Calculated properties

formula & system & method & remark & result \\
\hline
C at the Σ5 (210)[001] symmetric tilt grain boundary in fcc Au & one solute atom per 0.76 nm² & RPBE & only its sign in r2SCAN was checked against measurements & change in ideal work of separation per segregant atom, Rice-Wang thermodynamic model, segregant at its most favourable site on either fracture surface (negative if embrittling) -0.37 eV \\
In at the coincidence-lattice interface between Ru(0001) and Al-terminated α-Al$_{2}$O$_{3}$(0001) & 0.76 nm² of interface per solute atom, surface cell ratio 3:1, relative rotation 30°, residual Al$_{2}$O$_{3}$ strain -1.6% / -1.6% & RPBE & the same calculation in r2SCAN missed its lab check; an idealized interface, with no sites tried inside the Al2O3; the cell's two interfaces act on each other across the thin layer; a lower structure may exist; a lower, rearranged form isn't counted & Rice-Wang change in work of separation per solute atom, solute on the Ru fracture surface (negative if embrittling) -2.53 eV \\
Mn substituting for Co at the coincidence interface of Si-terminated CoSi2(111) with N-terminated wurtzite AlN(000-1) & 1.10 nm² of interface per solute atom, surface cell ratio 9:13, relative rotation 13.9°, residual AlN strain 0.7% / 0.7% & r²SCAN & this method missed its lab check; an idealized interface, with no sites tried inside the AlN; the conductor would break within itself first & ΔW$_{sep}$ per solute atom (Rice-Wang), solute on the CoSi$_{2}$ fracture surface, negative for embrittlement 0.82 eV; segregation-induced change in W$_{sep}$ per unit area (solute staying on the CoSi$_{2}$ fracture surface) 0.12 J m-2 \\
tungsten at the coincidence-lattice interface between Ir(111) and the N-terminated (000$\bar{1}$) face of wurtzite-structure AlN & 0.77 nm² of interface per solute atom, surface cell ratio 4:3, relative rotation 30°, residual AlN strain 1% / 1% & RPBE & the same calculation in r2SCAN missed its lab check; an idealized interface, with no sites tried inside the AlN; the fracture surfaces are metastable & Rice-Wang change in work of separation per solute atom, solute on the Ir fracture surface (negative if embrittling) -0.11 eV \\